DFT results

1. Ni₂LaZnAs₂ (P3̄m1, no. 164), on the lattice of MgLaNi2As2: HSE calculated bandgap 0.00 eV
2. K₃TeH (Pm3̄m, no. 221): HSE calculated bandgap 3.86 eV
3. geikielite (magnesium titanate), -3.6% uniaxial strain along [1-100], other dimensions held: DD-PBE0 calculated bandgap 5.75 eV; vs measured: unstrained MgTiO3 (R-3): band gap = 3.7 eV (298 K)
4. CdGaBiSe (R3m): DFT-LDA calculated bandgap 0.00 eV
5. HgGeTe (P3m1, no. 156): N12-SX calculated bandgap 0.00 eV
6. Ag₄Sc (I4/m, no. 87): HSE calculated bandgap 0.00 eV
7. CoPS (cobalt phosphosulfide) (Pmn2₁, no. 31), +1% uniaxial strain along [100]: HSE calculated bandgap 1.24 eV; vs measured: unstrained CoPS (pyrite-type derivative, tetragonal): band gap = 0.4 eV (298 K)
8. SrBi2Sc2O7 (R32): DD-r²SCANH calculated bandgap 5.81 eV
9. Zn₂InNi₂Ca (P3̄m1, no. 164): HSE03 calculated bandgap 0.00 eV
10. Sr₂SSe (P4/mmm, no. 123), -0.75% biaxial strain in the (110) plane: RS-DDH calculated bandgap 3.58 eV
11. TiMnIrSn (F-43m): HSE calculated bandgap 1.26 eV
12. PdLaAs (I4₁md, no. 109): r²SCAN calculated bandgap 0.00 eV